transition-state theory on r2SCAN+rVV10 gives the reaction O-Hf(NEt2)3* → O-HfH(NEt2)2* + EtN=CHMe (β-hydride elimination; following O-H* + Hf(NEt2)4 → O-Hf(NEt2)3* + HNEt2; the grafted Hf is bonded to one O and one OH of the surface) on hydroxylated α-cristobalite SiO2(101) with 4.9 single silanols per nm² (cell cross-section 1.63 nm² parallel to the surface) (remark: not checked against measurements; the products lie above the transition state) a log10 of the rate constant of crossing the barrier in s⁻¹ (100 °C) of -10.6, a log10 of the rate constant of crossing the barrier in s⁻¹ (200 °C) of -5.7, a log10 of the rate constant of crossing the barrier in s⁻¹ (300 °C) of -2.5 and a log10 of the rate constant of crossing the barrier in s⁻¹ (400 °C) of -0.2. transition-state theory on rev-vdW-DF2//r2SCAN+rVV10 gives the etch step (*Ge)SiCl3 → *GeCl + SiCl2(g) (SiCl2 leaving; once the site has reacted with 2 Cl2; Ge in place of two of the site's Si neighbours) on dimer-reconstructed Si(100)-(2×1) surface with each dimer atom capped by one Cl (simulation cell with a 1.18 nm² cross-section parallel to the surface) (remark: r2SCAN+rVV10 missed its lab check on barriers; includes the strain of a crowded layer) a log10 of the rate constant of crossing the barrier in s⁻¹ (25 °C) of -4.9, a log10 of the rate constant of crossing the barrier in s⁻¹ (250 °C) of 2.8 and a log10 of the rate constant of crossing the barrier in s⁻¹ (600 °C) of 7.0. transition-state theory on RPBE//r2SCAN+rVV10 gives the reaction BH3(g) → BH2* + H* (dissociative adsorption) at the two atoms of one dimer (bare Ge and bare Ge) on clean Si(001)-2×1 with its top two layers of Ge (cell cross-section 2.36 nm² parallel to the surface) (remark: r2SCAN+rVV10 missed its lab check on barriers) a log10 of the rate constant of crossing the barrier in s⁻¹ (from the adsorbed state, 400 °C) of 11.7, a log10 of the rate constant of crossing the barrier in s⁻¹ (from the adsorbed state, 600 °C) of 12.1, a log10 of the rate constant of crossing the barrier in s⁻¹ (from the adsorbed state, 800 °C) of 12.3 and a log10 of the rate constant of crossing the barrier in s⁻¹ (from the adsorbed state, 1000 °C) of 12.4.